Computed values

Formula  Case  Theory  Remark  Result
clean (110) surface of molybdenum  tetrakis(dimethylamido)hafnium adsorbed on a full inhibitor layer of acetic acid (bound by AcOH → C2H3O* + O* + ½ H2; 3.9 per nm²), 10 Pa gas pressure, 1.54 nm² cell  transition-state theory on rev-vdW-DF2//r2SCAN+rVV10  not checked against measurements; with estimated vibrations  log10(equilibrium coverage) of the molecularly adsorbed species at 250 °C, as a fraction of sites and with reactions neglected -8.8
OH-terminated α-cristobalite SiO<sub>2</sub>(101), 4.9 single SiOH/nm²  reaction O-H* + SiMe2(NMe2)2 → O-SiMe2(NMe2)* + HNMe2 (first ligand exchange), periodic surface cell, 1.63 nm²  rev-vdW-DF2//r2SCAN+rVV10  r2SCAN+rVV10 missed its lab check on barriers; a higher saddle may lie on the way  activation barrier from the adsorbed state 0.51 eV; ΔE<sub>TS</sub> with reactants at infinite separation as reference -0.40 eV
amorphous In-Zn oxide (In:Zn = 1:3)  O atom (bonded to 1 In and 3 Zn; 2.15 Å from the defect) at an O vacancy (charge +2; the missing O was bonded to 1 In and 3 Zn; nearest metals In at 2.1 Å, Zn at 2.3 Å, Zn at 2.7 Å, Zn at 3.1 Å and Zn at 3.2 Å)  DFT (r2SCAN)  not checked against measurements; a learned potential made the glass; without the cell's charged background, about 0.2 eV higher per unit of positive charge; with the core hole its sign may differ  initial-state contribution to the O 1s binding energy shift from the average over O atoms in the defect-free film 0.57 eV; initial-state O 1s core-level binding energy shift relative to the same atom in the defect-free structure 0.63 eV
free pair of neutral phosphorus and nickel atoms  most stable electronic state found within the spin-unrestricted approach  scalar-relativistic Hartree-Fock  unlike r2SCAN's  excess of α over β electrons at an interatomic distance of 0.35 Å 3; excess of α over β electrons at an interatomic distance of 0.7 Å 3; excess of α over β electrons at an interatomic distance of 1.4 Å 3; excess of α over β electrons at an interatomic distance of 1.5 Å 3; excess of α over β electrons at an interatomic distance of 1.6 Å 3; excess of α over β electrons at an interatomic distance of 1.8 Å 3
reaction Al(CH3CH(CH2)CH3)(EtCp)* → Al(EtCp)* + CH3CH(CH2)CH3* on Al/Ni-terminated NiAl(110)  -  harmonic transition-state theory on rev-vdW-DF2  this method missed its lab check on barriers  log₁₀ of the forward rate constant k<sub>f</sub> (s⁻¹) at 200 °C 8.4; log₁₀ of the forward rate constant k<sub>f</sub> (s⁻¹) at 300 °C 9.0; log₁₀ of the forward rate constant k<sub>f</sub> (s⁻¹) at 400 °C 9.5; log10 of the reverse rate constant in s⁻¹ at 300 °C, per site at unit coverages 8.6
gas-phase dissociative ionization e⁻ + CH2C≡CH → C2H⁺ + CH2 + 2 e⁻  parent molecule: propargyl radical  B2GP-PLYP-D3(BJ)//ωB97X-D3(BJ)  not checked against measurements  thermodynamic threshold energy at 0 K 17.82 eV
Al substituting for Cu at the (211) twin boundary in θ-CuAl2  number of solute atoms per unit GB area = 1.36 nm⁻²  DFT (PBEsol)  not checked against measurements; may include another fault beside the boundary  segregation energy at the most favourable site relative to the corresponding bulk CuAl<sub>2</sub> site, negative if bound -0.38 eV
Σ3 (110)/(114)[1-10] asymmetric tilt grain boundary in fluorite CoSi2  -  DFT (r2SCAN)  not checked against measurements; may include another fault beside the boundary; a lower structure may exist; may not be converged; may depend on the cell's size  separation energy 3.08 J m-2
gas-phase ligand-exchange reaction B(CH₃)₃ + AlCl₃ → BCl(CH₃)₂ + Al(CH₃)Cl₂  -  ωB97M-V//ωB97X-D3(BJ)  -  transmission coefficient κ (Eckart tunneling, highest TS, 100 °C) 1; transmission coefficient κ (Eckart tunneling, highest TS, 200 °C) 1; transmission coefficient κ (Eckart tunneling, highest TS, 300 °C) 1; transmission coefficient κ (Eckart tunneling, highest TS, 400 °C) 1
gas-phase reaction ZrMe(NMe2)3 → ZrMe(NMe2)2 + NMe2  -  ωB97M-V//PBE0-D3(BJ)  not checked against measurements  BDE at 298 K 380.0 kJ/mol; Gibbs free energy change of the reaction at 298 K and 1 bar 320 kJ/mol; Gibbs free energy change of the reaction at 500 K and 1 bar 279 kJ/mol; Gibbs free energy change of the reaction at 700 K and 1 bar 238 kJ/mol
wurtzite GaN with B on 8.33% of the cation sites  (0001) film at -1% biaxial strain, one quasi-random Ga44B4N48 cell, single domain  DFT (r2SCAN)  not checked against measurements  stiffness coefficient C11 402 GPa; stiffness coefficient C12 152 GPa; stiffness coefficient C13 104 GPa; stiffness coefficient C33 426 GPa; stiffness coefficient C44 103 GPa
bare NiSi(010), in the setting Pnma, whose b is the shortest axis  surface Si atom (bonded to 4 Ni and Si, and to Cl of the adsorbate; 0.1 Å above the adsorbate-free surface's top heavy atom; one of 3 alike) beside reacted InCl3 (split into In (on Ni) and 3 × Cl (on Si)), coverage 0.89 per nm²  r2SCAN on r2SCAN+rVV10 geometries  the thin slab distorts; the surface is metastable, as it has a lower form; other products may be lower  ground-state partial charge on Si from Bader analysis 0.82 e; final-state partial charge on Si from Bader analysis, including the charge of the core hole 0.03 e